Simulation summary

| Formula | Space group | Case | Method | Remark | Result |
|---|---|---|---|---|---|
| Y3Sc2InN6 | P3m1 | +1% biaxial strain in the (0001) plane, other dimensions held | DFT-PBE | - | avg. NN distance rNN 2.371 angstrom; shortest Y nearest-neighbour distance 2.403 angstrom; first-shell Y bond distance (max.) 2.446 angstrom |
| Sr2H3NO6 | P-62m | - | TASK | doubtful: the differences between the cells may be largely numerical noise or rounding | orientationally averaged effective hole mass (harmonic average) 4.493 m₀ |
| D019 Ti3Ga | P63/mmc | +1.5% uniaxial strain along [11-20] | r2SCAN+rVV10 | - | ΔE vs. the undeformed cell 1.380 meV per atom; uniaxial stress σ (positive in tension) 1.946 GPa |
| ordered Hg₀.₅Mg₀.₅S | P3m1, #156 | uniaxially strained by +1% along [0001] | PBE0@PBE | - | calculated Eg (direct) 2.346 eV |